Au2CsRbSe2, (010)-oriented slab, about 11 Å thick (on the ordered crystal's own axes), with Ag for the outermost Rb by PBEsol -> theoretical smallest direct gap 0.930 eV